Al$_2$TeSe$_2$ (space group No. 109) by r2SCAN and r2SCAN+rVV10 → high-frequency dielectric constant 5.48, ε$_{ionic}$ 2.18, refr. index 2.34, n$_{max}$ − n$_{min}$ 0.062, optical reflectivity at photon energies below E$_g$ 0.161, α$_e$ 20.2 Å³ per formula unit
LiHoP$_4$O$_{12}$ (lithium holmium tetraphosphate) (space group No. 15) by HSE06 → high-frequency dielectric constant 2.55, refr. index 1.60, n$_{max}$ − n$_{min}$ 0.020, optical reflectivity at photon energies below E$_g$ 0.053, α$_e$ 17.8 Å³ per formula unit
TeSO4 (space group Cc) by HSE06 → high-frequency dielectric constant 3.76, refr. index 1.94, n$_{max}$ − n$_{min}$ 0.242, optical reflectivity at photon energies below E$_g$ 0.102, α$_e$ 10.4 Å³ per formula unit
elpasolite Cs2NaLaCl6 (space group Fm-3m) by r2SCAN and r2SCAN+rVV10 (remark: has imaginary modes) → high-frequency dielectric constant 2.66, refr. index 1.63, n$_{max}$ − n$_{min}$ 0.000, optical reflectivity at photon energies below E$_g$ 0.057, α$_e$ 27.5 Å³ per formula unit, maximum polar LO phonon wavenumber 295 cm-1
Cu$_2$SrBaS$_2$F$_2$ (space group No. 99) by HSE06 → high-frequency dielectric constant 4.61, refr. index 2.15, n$_{max}$ − n$_{min}$ 0.285, optical reflectivity at photon energies below E$_g$ 0.133, α$_e$ 18.6 Å³ per formula unit
AgTbSe$_2$ (space group No. 109) by r2SCAN (remark: has imaginary modes) → high-frequency dielectric constant 7.99, refr. index 2.83, n$_{max}$ − n$_{min}$ 0.152, optical reflectivity at photon energies below E$_g$ 0.228, α$_e$ 16.6 Å³ per formula unit, maximum polar LO phonon wavenumber 219 cm-1
Ho$_2$O$_2$(SO$_4$) (holmium oxysulfate) (space group No. 15) by HSE06 → high-frequency dielectric constant 3.39, refr. index 1.84, n$_{max}$ − n$_{min}$ 0.073, optical reflectivity at photon energies below E$_g$ 0.088, α$_e$ 11.0 Å³ per formula unit
iron metagermanate clinopyroxene (space group No. 15) by HSE06 → high-frequency dielectric constant 3.65, refr. index 1.91, n$_{max}$ − n$_{min}$ 0.053, optical reflectivity at photon energies below E$_g$ 0.098, α$_e$ 6.42 Å³ per formula unit
CuAg$_2$F$_4$ (space group No. 65) by r2SCAN and HSE06 (remark: has imaginary modes) → high-frequency dielectric constant 2.49, refr. index 1.58, n$_{max}$ − n$_{min}$ 0.057, optical reflectivity at photon energies below E$_g$ 0.050, α$_e$ 8.90 Å³ per formula unit, maximum polar LO phonon wavenumber 521 cm-1
Mg$_3$V$_4$P$_6$O$_{24}$ (space group No. 2) by r2SCAN+U and HSE06 → high-frequency dielectric constant 3.12, ε$_{ionic}$ 5.04, refr. index 1.77, n$_{max}$ − n$_{min}$ 0.041, optical reflectivity at photon energies below E$_g$ 0.077, α$_e$ 40.2 Å³ per formula unit
inverse weberite ZnFeF$_5$·2H$_2$O by HSE06 → high-frequency dielectric constant 2.28, refr. index 1.51, n$_{max}$ − n$_{min}$ 0.030, optical reflectivity at photon energies below E$_g$ 0.041, α$_e$ 9.30 Å³ per formula unit
CuSbAsO$_6$ (space group No. 15) by HSE06 → high-frequency dielectric constant 3.96, refr. index 1.99, n$_{max}$ − n$_{min}$ 0.149, optical reflectivity at photon energies below E$_g$ 0.110, α$_e$ 11.6 Å³ per formula unit